F-passivated Si(111) (one F per top-layer Si), recoil ejection of Si from the surface, kick along the outward normal to the Si atom, which has 4 Si-Si bonds to the surface and lies 2.36 Å below the highest atom, 1.15 nm² cell at 0 K, one trajectory after a recoil of 13.01 eV by r2SCAN molecular dynamics → surface-normal KE of Si (t = 5.8 fs) 11.75 eV, surface-normal KE of Si (t = 12.03 fs) 9.82 eV, surface-normal KE of Si (t = 17.71 fs) 8.07 eV, surface-normal KE of Si (t = 25.49 fs) 5.79 eV, surface-normal KE of Si (t = 34.48 fs) 4.57 eV, surface-normal KE of Si (t = 42.85 fs) 3.66 eV